Simulation summary

Calculations on a F–H defect pair (F_O–H_i) in ordered Hf0.5Zr0.5O2 (space group Pc) (on the O site with 1 Hf + 2 Zr neighbours at a mean 2.11 Å, net spin 0 μB at charge +2 and 1 μB at charge +1) with DFT-HSE06 (remark: one charge is never the lowest (negative U); the pair isn't bound at some charges) yield a transition level above valence band (+2/+1) of 5.10 eV and a transition level below conduction band (+2/+1) of 0.51 eV.
With ωB97M-V with measured sublimation enthalpies, we obtain for the reaction WCl5(g) + 5/2 HCHO(g) → W(s) + 5/2 CO(g) + 5 HCl(g) (remark: this method missed its lab check) a reaction enthalpy at 298 K of -0.21 eV.
With DFT-r2SCAN, we obtain for substitutional In on the Ga site at the Ga core of a Lomer dislocation in gallium phosphide (GaP) (space group F-43m) (Burgers vector 1/2⟨110⟩, line along ⟨110⟩, glide plane (001), core structure: 5/7 ring, one defect per 15.4 Å of line) (remark: the crystal between the cell's cores is strongly sheared) a distance from In to its nearest atom (in the bulk, charge 0) of 2.50 Å, a Löwdin charge of In (in the bulk, charge 0) of 0.32 e and a relaxation volume (in the bulk, charge 0) of 10.0 Å³.
Calculations on a Zn atom (with a share of the trapped electrons; neighbours O at 1.98, 2.03 and 2.08 Å; nearest metal Zn at 2.86 Å; 4.31 Å from the defect) at interstitial H (charge -1; as a hydroxyl; nearest metals In at 2.4 Å, In at 2.5 Å, Zn at 2.6 Å, Zn at 2.8 Å and In at 3.0 Å) in amorphous In-Zn oxide (In:Zn = 1:3) with DFT-r2SCAN (remark: not checked against measurements; a learned potential made the glass; it may ionize in a larger cell; metals trap two of the electrons, and in HSE06 such forms are almost never as stable as charge +1; without the cell's charged background, about 0.2 eV higher per unit of positive charge; with the core hole its sign may differ) yield an initial-state Zn 1s binding-energy shift (relative to its element's mean in the defect-free film) of 0.70 eV and an initial-state Zn 1s binding-energy shift (relative to the same atom without the defect) of 0.48 eV.
With rev-vdW-DF2 on r²SCAN+rVV10 geometries, we obtain for the reaction Si-O + H2S → Si-SH + H-O of one molecule with one Si-O bond in amorphous phase of La2Si2O7 (at one 1.66 Å bond picked as typical, with the attacked Si bonded to 4 O, and the leaving O to 2 Si at an angle of 118° to the bond) (remark: barely checked against measurements; a learned potential made the glass; other bonds change too; probably about 0.2 eV too low, to judge by coupled cluster on molecules; the search is unsure in glasses with a metal; the highest of 2 saddles; includes the molecule's move from another atom, where it may react more easily; a higher saddle may lie on the way) an activation barrier (from the molecule's lowest state beside the bond) of 0.85 eV.
With HISS, we obtain for a F–H defect pair (F_O–H_i) in α-alumina (net spin 1 μB at charge +1 and 0 μB at charge 0) (remark: one charge is never the lowest (negative U)) a mass-weighted displacement ΔQ between the charge states (+1/0) of 4.15 amu^½ Å and a largest displacement of an atom between the charge states (+1/0) of 1.19 Å.
With ωB97X-D3(BJ), we obtain for gaseous Ga(CH3CH2O)F2 a dipole moment of 2.64 D.
Calculations on an extra Y atom in amorphous SiOCN with 11% H (charge +1, Fermi level at mid-gap, mean over cells' lowest sites) with DFT-r2SCAN (remark: not checked against measurements; the glass is a bond-switching model) yield a solution energy (against bulk Y) of -1.35 eV and a solution energy (against a free Y atom) of -5.46 eV.
With r²SCAN+rVV10//rev-vdW-DF2, we obtain for atomic Ir adsorbed on Ir(111) precovered with 3.9 N per nm² (1.03 nm² cell) (remark: the same calculation in rev-vdW-DF2 missed its lab check on clean surfaces) a formation energy (against Ir(s)) of 2.38 eV and a change in adsorption energy from the clean surface (positive if weaker) of 0.44 eV.
Calculations on the dissociation of adsorbed HCOOH into adsorbed HCOO and H on the Rh(111) surface precovered with 1.9 MeCp ligands per nm² (1.57 nm² cell) with rev-vdW-DF2 (remark: this method missed its lab check on clean surfaces' barriers) yield an activation barrier from the adsorbed reactant of 0.17 eV and a reverse activation barrier from the separately adsorbed products of 0.98 eV.
With HSE06-D3(BJ)//r²SCAN+rVV10 with a CCSD(T) cluster correction, we obtain for the etch step (*Si)(*SiH)2Si• + SF4(g) → (*Si)(*SiH)2SiF + SF3(g) (the dangling bond taking F from SF4) on H-terminated Si(110) (one H per surface Si atom) (1.25 nm² cell) (remark: not checked against measurements) an adsorption energy before reaction (negative if bound) of -0.13 eV.
With DFT-HSE06, we obtain for interstitial O near the interface of amorphous HfO2 on amorphous InGaZnO4 (3.2 Å into the amorphous HfO2 from interface 2, bonded to 1 Hf + 1 O at charge +2, bonded to 1 Ga + 2 In + 1 Zn at charge -2) (remark: one site in one model; the defect moves or rebonds away from this site; not converged with the cell's size; its depth differs with its charge; this method missed its lab check) a transition level above valence band of amorphous HfO2 (0/-2) of 1.31 eV and a transition level below conduction band of amorphous HfO2 (0/-2) of 4.24 eV.
Calculations on a W–vacancy defect pair (WHf–VHf) in monoclinic hafnium oxide (space group P2_1/c) (charge -3, spin 1/2, about C1 symmetry, nucleus: W with 7 O at 1.81 to 2.31 Å, part of the defect and with the most spin) with PBEsol on HSE06 geometries (remark: transition-metal guests' couplings missed their lab check; much of the isotropic part may be the PAW potential's error; the PAW potential made test molecules' isotropic parts too large; the orbital term is left out, and may be large; the isotropic part lacks core polarization) yield an isotropic ¹⁸³W hyperfine coupling a of -114 MHz.
With DFT-r2SCAN, we obtain for interstitial F diffusion in Ta2AlC (space group P6_3/mmc) (at the highest saddle for diffusion in three dimensions, F next to 3 Ta and 3 C, host C displaced off the lattice sites) a vibrational energy ħω of F in the fixed host (lowest of three modes) of 54 meV, a vibrational energy ħω of F in the fixed host (middle of three modes) of 59 meV and a vibrational energy ħω of F in the fixed host (highest of three modes) of 59 meV.
Calculations on a C dangling bond (backed by three Si, a C adatom over a second-layer C) with added F near the interface of SiO2 on the polar faces of 4H-SiC (model 2) (0.4 Å into the amorphous SiO2 from interface 1, the Si face, (0001), of 4H-SiC against SiO2) with DFT-HSE06 (remark: one site in one model; the site was built around H, so may be tight; a lower structure may be missing; not checked against measurements) yield a binding energy (positive if bound) relative to a free F atom (charge 0 before and after) of 4.78 eV, a binding energy (positive if bound) relative to a free F atom (Fermi level at the VBM of 4H-SiC) of 2.25 eV, a binding energy (positive if bound) relative to a free F atom (Fermi level at mid-gap of 4H-SiC) of 3.82 eV and a binding energy (positive if bound) relative to a free F atom (Fermi level at the CBM of 4H-SiC) of 4.78 eV.
Calculations on *CH3CH(CH3)NH → *CH3CH(CH3)N + *H on Ni2Al3(10-11) (Al-terminated) with RPBE//rev-vdW-DF2 (remark: not checked against measurements) yield a reaction energy (each species adsorbed separately) of 0.20 eV.
Calculations on NO/Ti5Si3(0001) with mixed Si/Ti termination with r²SCAN+rVV10//rev-vdW-DF2 (remark: the same calculation in rev-vdW-DF2 missed its lab check; run without spin, with rev-vdW-DF2's change with spin added; the program warned about an electronic state) yield an adsorption energy (negative if bound) of -4.82 eV and a formation energy (against NH3(g), H2O(g) and H2(g)) of -0.36 eV.
With B3LYP-D4/C-PCM, we obtain for the second transition state in the aqueous cleavage of the Zn-O bond of Zn(OH)(H2O)2-OIn(OH)2(H2O) (a cluster model of an oxide of In, Ga, Zn or Sn, such as IGZO or ITO) by HF2⁻ (3 further explicit waters, etchant at 1 mol/L, a path on which the metal first binds the new group; at this point: Zn-O breaks) a Zn-O distance (bond to the leaving group) of 2.732 Å and a magnitude of the imaginary frequency of 90 cm-1.
With transition-state theory on CCSD(T)//PBE0-D3(BJ), we obtain for the gas-phase reaction Sc(OEt)3 + H2O → Sc(OH)(OEt)2 + EtOH (remark: not checked against measurements; the saddle lies below the separated products; the reactants first form a complex; the barrier from the reactants' complex may be much higher) a log10 of the rate per molecule in s⁻¹ under 100 Pa of the co-reactant (200 °C) of 6.7.
Calculations on Na on Zn's site next to S on O's site in wurtzite ZnO (space group P63mc) (charge +3, C1 but nearly Cs symmetry) with DFT-r2SCAN (remark: further local modes may be missing) yield a mean distance from S to 2 O neighbours (for the defect's S) of 1.628 Å and a net spin moment of 0 μB.
Calculations on a rearranged, initially bare monoclinic ZrO2(001) surface at an adsorbed HBr coverage of 5.6 nm⁻² (1.07 nm² cell) with HSE06//r²SCAN+rVV10 (remark: a rebuilt layer, which a real surface needn't reach) yield a shift of the vacuum level from the unmodified surface (against the potential deep in the slab) of 0.29 eV.
With HISS, we obtain for interstitial H near the interface of amorphous Al2O3 on ZnO(11-20) (5.5 Å into the ZnO from interface 1, bonded to 1 O at charge +1, bonded to 3 Zn at charge -1, Fermi level at the VBM of ZnO, against H2 molecules) (remark: one site in one model; not checked against measurements) a formation energy (charge +1) of -2.24 eV, a formation energy (charge 0) of 2.73 eV and a formation energy (charge -1) of 5.36 eV.
With r²SCAN+rVV10, we obtain for perovskite SrHfO3 containing 2 K-for-Sr substitution(s) and 1 O vacancy among 8 formula units (lowest arrangement found, stress-free, space group Pm) (remark: not checked against measurements) a largest displacement of O from its ideal site of 0.43 Å.
With r²SCAN+rVV10, we obtain for the band of the antisymmetric deformation of CH3 bonded to N (12 modes per cell) at the reacting site after the step Ge-O-H* + Hf(NMe2)4 → Ge-O-Hf(NMe2)3* + HNMe2 (earlier: GeCl4 binds at O-H and loses Cl as HCl, then H2O replaces the grafted group's Cl with OH, releasing HCl (three times)) on (101) surface of α-cristobalite SiO2 with 4.9 Q³ silanols/nm² (1.6 nm² cell) (remark: not checked against measurements; the product may have lower forms) an infrared intensity (per cell, field normal to the surface) of 21 km/mol.